First-principles data

| formula | space group | case | functional | remark | result |
|---|---|---|---|---|---|
| Ir (iridium) | Fm-3m | unsupported (100) film with a thickness of 3.08 nm, made, thickness 16 ML, temperature 300 K, current direction [011], resolved by atomic-sphere weights | DFT (r2SCAN) | - | fraction of the ballistic conductance carried by surface states (more than 75% of their weight within 5 Å of the surface) 3 % |
| SrVO$_{3}$(001)/wz-AlN(0001)/SrVO$_{3}$(001) heterostructure in short circuit with SrO electrode termination at both interfaces | - | 8 cation planes thick, cubic perovskite SrVO3 strained to fit the film, single domain | spin-polarized r2SCAN+rVV10 on geometries relaxed without spin | the same calculation in HSE06 missed its lab check; an electrode reconstructed; an interface reacted; sensitive to spin; a band edge is near the Fermi level in r2SCAN+rVV10, so carriers may spill into the film | n-type Schottky barrier with polarisation pointing away from the interface 4.59 eV; electron barrier Φ$_{e}$ at the interface with positive bound polarization charge -0.03 eV; p-type SBH (polarization away from the interface) 0.18 eV; hole Schottky barrier height with polarization pointing toward the interface 4.80 eV |